Simulation summary

K5AuCl4 (space group C2/m)
functional: PBEsol
mean atomic volume: 31.6 Å^3/atom

Cd3STe2 (space group P3m1)
functional: GAM
mean atomic volume: 34.5 Å^3/atom

C18H12N2S2 (space group P-1), at 8 GPa
functional: r2SCAN+D3(BJ)-ATM
mean atomic volume: 8.1 Å^3/atom

Ti3Pd2Ni2P4 (space group Pm)
functional: PBEsol
mean atomic volume: 13.9 Å^3/atom

Pb$_{2}$CdSnS$_{4}$ (space group R-3m, #166)
functional: r2SCAN+SOC
mean atomic volume: 24.4 Å^3/atom

AgInSeTe (space group R3m, #160), biaxial ε$_{∥}$ = -2.4%, (0001) plane
functional: PBEsol
mean atomic volume: 29.6 Å^3/atom

Y$_{5}$Mo$_{2}$Se$_{12}$ (space group C2/m, #12)
functional: r2SCAN
mean atomic volume: 26.1 Å^3/atom

FeNi$_{2}$Au (space group R-3m, #166), biaxial ε$_{∥}$ = -0.75%, (0001) plane
functional: EAM (force field)
mean atomic volume: 12.8 Å^3/atom